First-principles data

At the DFT-PBEsol level, Cu3Au-type La3In shows an energy of formation of -0.33 eV per atom. At the DFT-r2SCAN level, Ni2Ga2Ge (space group P-3m1) shows an energy of formation of -0.30 eV per atom. At the r2SCAN+rVV10 level, orthorhombic ruthenium diboride shows an energy of formation of -0.31 eV per atom. According to DFT-r2SCAN, Ca2P2Se6 (space group P2_1/c) has an energy of formation of -1.06 eV per atom. At the DFT-r2SCAN level, Pt2ZrSn (space group Fm-3m) shows an energy of formation of -0.81 eV per atom. According to DFT-r2SCAN, SrHg2F6 (space group P-3m1) has an energy of formation of -2.48 eV per atom. At the DFT-r2SCAN level, Ba2Rh5B4 (space group Fddd) shows an energy of formation of -0.53 eV per atom. At the DFT-r2SCAN level, Pd6Tl2B (space group P4/mmm) (no spin) shows an energy of formation of -0.26 eV per atom. At the DFT-PBE level, CaLuIr2 (space group Fm-3m) shows an energy of formation of -0.48 eV per atom. According to HSE06+D3, PICl4 (space group Pbcm) has an energy of formation of -0.59 eV per atom. At the HSE06+D3 level, GaAlSe2 (space group P-3m1) shows an energy of formation of -0.73 eV per atom. At the DFT-PBE level, PtBe2 (space group Fd-3m) shows an energy of formation of -0.46 eV per atom. According to DFT-r2SCAN, La2Be2SnO7 (space group P-42_1m) has an energy of formation of -2.98 eV per atom. At the DFT-r2SCAN level, Pd4P (space group I422) shows an energy of formation of -0.38 eV per atom. According to DFT-PBE, LiSe (space group Fm-3m) has an energy of formation of -0.60 eV per atom. According to DFT-r2SCAN, Ca2LaMg4Ge4 (space group Immm) has an energy of formation of -0.62 eV per atom. At the r2SCAN+rVV10 level, Ba2GeS4 (space group P2_1/m) shows an energy of formation of -1.74 eV per atom. According to DFT-r2SCAN, Rh6IrPt4 (space group C2/m) has an energy of formation of -0.03 eV per atom. At the DFT-r2SCAN level, YZrF7 (space group P4_2nm) shows an energy of formation of -4.21 eV per atom. According to DFT-PBEsol, TiRe2Os3C2 (space group P-6m2) has an energy of formation of -0.14 eV per atom. At the DFT-r2SCAN level, YPt2Sn2 (space group P-3m1) shows an energy of formation of -0.84 eV per atom. According to DFT-r2SCAN, PtTl (space group P6/mmm) has an energy of formation of -0.17 eV per atom. At the DFT-r2SCAN level, Ca3Ga2N4 (space group C2/c) shows an energy of formation of -0.93 eV per atom. At the r2SCAN+rVV10 level, BaPbTi2O6 (space group Amm2) shows an energy of formation of -3.04 eV per atom. According to DFT-r2SCAN, N-wollastonite (YSiO2N) (space group C2/c) has an energy of formation of -2.88 eV per atom. At the DFT-r2SCAN level, ZrTi2Ge (space group Cmcm) shows an energy of formation of -0.62 eV per atom. According to DFT-r2SCAN, LaNiSi2 (space group Cmcm) has an energy of formation of -0.83 eV per atom. According to DFT-r2SCAN, Ti4Sn3C2 (space group P-6m2) has an energy of formation of -0.67 eV per atom. At the r2SCAN+rVV10 level, BaInSiH (space group R-3m) shows an energy of formation of -0.44 eV per atom. According to DFT-r2SCAN, TbPtP (space group P-6m2) has an energy of formation of -1.53 eV per atom. According to r2SCAN+rVV10, Ba3(O2)2I2 (space group C2/c) has an energy of formation of -2.06 eV per atom. According to HSE06+D3, BiCdO2Br (space group Amm2) has an energy of formation of -1.15 eV per atom.